## low-density amorphous InGaZnO4 (5.24 g/cm³), O atom (neighbours Ga at 1.87 Å (which has 4 O), Zn at 1.89 Å (3 O), Zn at 2.06 Å (4 O), Zn at 2.12 Å (4 O); 3.26 Å from the defect) at an O vacancy (charge +2; the missing O was bonded to 2 Ga and 2 Zn; nearest metals Zn at 1.8 Å, Zn at 2.5 Å, Ga at 2.5 Å, Ga at 2.6 Å and Zn at 3.5 Å)
DFT (r2SCAN) results
remark: not checked against measurements; a learned potential made the glass; includes a lasting rearrangement of the glass; without the cell's charged background, about 0.2 eV higher per unit of positive charge; with the core hole its sign may differ
initial-state ΔBE(O 1s) vs. the O mean in the defect-free film: 0.18 eV
ΔE_B(O 1s, initial state) with respect to the same site in the defect-free cell: 0.69 eV